Simulation summary

Q: What does optB88-vdW//r2SCAN+rVV10 give for trimethylindium adsorbed on a full inhibitor layer of butanethiol (bound by BuSH + OH* → C4H9S* + H2O; 3.3 per nm²), less one molecule per cell, on amorphous HfO2 with 6.7×10¹⁴ OH/cm² (1.19 nm² of surface per supercell) (remark: not checked against measurements; one patch of a glass that a learned potential made)?
A: The ΔE_ads for the molecularly adsorbed state (negative = stable) is -1.07 eV.

Q: What does optB88-vdW//r2SCAN+rVV10 give for Mo(CO)6 adsorbed on a full inhibitor layer of 1,2,4-triazole (bound by triazole → C2H2N3* + ½ H2; 5.6 per nm²) on clean (100)-oriented TiN surface (1.78 nm² of surface per supercell) (remark: not checked against measurements)?
A: The ΔE_ads for the molecularly adsorbed state (negative = stable) is -0.74 eV.

Q: What does r2SCAN+rVV10 give for tetrakis(ethylmethylamido)hafnium adsorbed on a full inhibitor layer of butanethiol (bound by BuSH → C4H9S* + ½ H2; 6.1 per nm²) on bare W(110) (1.48 nm² cell) (remark: not checked against measurements)?
A: The ΔE_ads for the molecularly adsorbed state (negative = stable) is -0.59 eV.

Task: estimate the HSE06-D3(BJ)//r2SCAN+rVV10 result for bis(ethylcyclopentadienyl)ruthenium adsorbed on a full inhibitor layer of butanethiol (bound by BuSH → C4H9S* + H*; 0.7 per nm²) on dried a-SiO2 with strained, exposed Si sites and 1.4 free OH/nm² (1.45 nm² of surface per supercell) (remark: not checked against measurements; one patch of a glass that a learned potential made; the slab has a lower form).
Answer: ΔE_ads for the molecularly adsorbed state (negative = stable) -0.99 eV